Calculations on a Ga atom (neighbours O at 1.84, 1.84 and 1.88 Å; nearest metal Zn at 2.93 Å; 1.91 Å from the defect) with the most spin in its sphere at an O vacancy (charge +1; the missing O was bonded to 1 In, 1 Ga and 2 Zn; nearest metals Ga at 1.9 Å, Zn at 2.3 Å, In at 2.4 Å, Zn at 2.4 Å and In at 3.6 Å) in amorphous InGaZnO4 with LAK on r2SCAN geometries (remark: not checked against measurements; a learned potential made the glass; it may ionize in a larger cell; the isotropic part lacks core polarization; this form is never the stable one in HSE06) yield a Ga-69 isotropic HFCC of 2521 MHz, a ⁶⁹Ga principal hyperfine coupling (smallest in magnitude) of 2446 MHz, an intermediate-magnitude ⁶⁹Ga A-tensor principal component of 2446 MHz and a ⁶⁹Ga hyperfine tensor eigenvalue of greatest magnitude of 2671 MHz.
With LAK on r2SCAN geometries, we obtain for the metal with the most spin at an O vacancy (charge +1) in a-GaZnO (Ga:Zn = 1:1) (remark: not checked against measurements; a learned potential made the glass; the isotropic part lacks core polarization; such forms are almost never the stable ones; some sites may ionize in a larger cell; some sites aren't minima in HSE06) an isotropic ⁶⁹Ga hyperfine coupling (mean over 27 sites where that is Ga) of 2107 MHz, an isotropic ⁶⁹Ga hyperfine coupling (lowest of 27 sites where that is Ga) of 794 MHz, an isotropic ⁶⁹Ga hyperfine coupling (highest of 27 sites where that is Ga) of 4385 MHz and a scatter (1σ) of the isotropic ⁶⁹Ga hyperfine coupling (over 27 sites where that is Ga) of 937 MHz.
Calculations on a Ga atom (neighbours O at 1.82, 1.88, 1.88 and 1.88 Å; nearest metal Ga at 3.02 Å; 4.72 Å from the defect) at an O vacancy holding one H (charge 0; as H on metal; the missing O was bonded to 1 In and 2 Ga; nearest metals Ga at 1.9 Å, In at 2.1 Å, Ga at 2.1 Å, Ga at 3.1 Å and Ga at 3.6 Å) in a-InGaO (In:Ga = 1:5) with DFT-r2SCAN (remark: not checked against measurements; a learned potential made the glass; this method's Ga and In couplings were 30 to 70% too small in two measured radicals; the isotropic part lacks core polarization; this form is never the stable one in HSE06) yield a Ga-69 isotropic HFCC of 122 MHz, a ⁶⁹Ga principal hyperfine coupling (smallest in magnitude) of 117 MHz, an intermediate-magnitude ⁶⁹Ga A-tensor principal component of 118 MHz and a ⁶⁹Ga hyperfine tensor eigenvalue of greatest magnitude of 131 MHz.
Calculations on a Ga atom (neighbours O at 1.82, 1.83, 1.86 and 1.89 Å; nearest metal Ga at 2.96 Å; 2.49 Å from the defect) at interstitial H (charge 0; as H on metal; nearest metals Ga at 1.8 Å, Ga at 2.5 Å, Ga at 2.5 Å, Ga at 2.8 Å and Ga at 3.0 Å) in amorphous Ga2O3 with DFT-r2SCAN (remark: a learned potential made the glass; this method's Ga and In couplings were 30 to 70% too small in two measured radicals; the isotropic part lacks core polarization; this form is never the stable one in HSE06) yield a Ga-69 isotropic HFCC of -65.3 MHz, a ⁶⁹Ga principal hyperfine coupling (smallest in magnitude) of -62.9 MHz, an intermediate-magnitude ⁶⁹Ga A-tensor principal component of -64.8 MHz and a ⁶⁹Ga hyperfine tensor eigenvalue of greatest magnitude of -68.2 MHz.
With LAK on r2SCAN geometries, we obtain for a Ga atom (neighbours O at 1.79, 1.83, 1.89 and 1.89 Å; nearest metal Ga at 3.00 Å; 4.53 Å from the defect) at an O vacancy holding one H (charge 0; as H on metal; the missing O was bonded to 2 Ga and 1 Zn; nearest metals Ga at 1.8 Å, Ga at 2.0 Å, Zn at 2.4 Å, Ga at 3.1 Å and Ga at 3.1 Å) in a-GaZnO (Ga:Zn = 5:1) (remark: not checked against measurements; a learned potential made the glass; the isotropic part lacks core polarization; this form is never the stable one in HSE06) a Ga-69 isotropic HFCC of 53.5 MHz, a ⁶⁹Ga principal hyperfine coupling (smallest in magnitude) of 49.6 MHz, an intermediate-magnitude ⁶⁹Ga A-tensor principal component of 50.3 MHz and a ⁶⁹Ga hyperfine tensor eigenvalue of greatest magnitude of 60.7 MHz.
Calculations on a Ga atom (neighbours O at 1.83, 1.87, 1.89 and 1.96 Å; nearest metal Zn at 2.76 Å; 1.63 Å from the defect) at an O vacancy (charge +1; the missing O was bonded to 3 Ga; nearest metals Ga at 1.6 Å, Ga at 1.8 Å, Ga at 1.9 Å, Ga at 3.3 Å and Zn at 3.5 Å) in a-GaZnO (Ga:Zn = 2:1) with HSE06 on r2SCAN geometries (remark: not checked against measurements; a learned potential made the glass; it may ionize in a larger cell; this method's Ga and In couplings were 30 to 70% too small in two measured radicals; the isotropic part lacks core polarization; this form is never the stable one in HSE06) yield a Ga-69 isotropic HFCC of 483 MHz, a ⁶⁹Ga principal hyperfine coupling (smallest in magnitude) of 461 MHz, an intermediate-magnitude ⁶⁹Ga A-tensor principal component of 464 MHz and a ⁶⁹Ga hyperfine tensor eigenvalue of greatest magnitude of 523 MHz.
Calculations on a Ga atom (neighbours O at 1.83, 1.85, 1.85 and 1.86 Å; nearest metal Ga at 3.12 Å; 4.41 Å from the defect) at an O vacancy (charge +1; the missing O was bonded to 1 In and 2 Ga; nearest metals Ga at 1.7 Å, Ga at 2.2 Å, In at 2.5 Å, Ga at 3.1 Å and Ga at 3.4 Å) in amorphous 1:4:1 indium-gallium-zinc oxide with HSE06 on r2SCAN geometries (remark: not checked against measurements; a learned potential made the glass; this method's Ga and In couplings were 30 to 70% too small in two measured radicals; the isotropic part lacks core polarization; this form is never the stable one in HSE06) yield a Ga-69 isotropic HFCC of 53.5 MHz, a ⁶⁹Ga principal hyperfine coupling (smallest in magnitude) of 50.3 MHz, an intermediate-magnitude ⁶⁹Ga A-tensor principal component of 50.7 MHz and a ⁶⁹Ga hyperfine tensor eigenvalue of greatest magnitude of 59.5 MHz.